First-principles data

| crystal | space group | method | result |
|---|---|---|---|
| orthorhombic Er5Si4 | - | DFT-r2SCAN | interband ε2 (3 eV) 11; interband ε2 (5 eV) 9.0 |
| TaSeS | P3m1 | r²SCAN+rVV10 | interband ε2 (0.5 eV) 0.60; interband ε2 (0.75 eV) 10; interband ε2 (1 eV) 13; interband ε2 (1.25 eV) 13; interband ε2 (1.5 eV) 12; interband ε2 (2 eV) 4.9 |
| Pb3SnSe4 | P4/mmm | r²SCAN+rVV10 | interband ε2 (3 eV) 36; interband ε2 (5 eV) 4.2 |
| Pd8Bi2Sb | Immm | DFT-r2SCAN | interband ε2 (3 eV) 11; interband ε2 (5 eV) 6.8 |